According to r2SCAN+rVV10, the (130) surface of Ba2O [Ibam] has a work function Φ of 2.43 eV. At the r²SCAN level, a (010)-oriented surface of Hf₃Mo₂Si₄ [P2₁2₁2₁, orthorhombic] shows a work function Φ of 4.61 eV. At the r²SCAN level, a (110)-oriented surface of L21 Mn₂TiSi shows a work function Φ of 4.53 eV. According to r²SCAN, a (001)-oriented surface of GdAl [Pbcm, orthorhombic] has a work function Φ of 3.66 eV.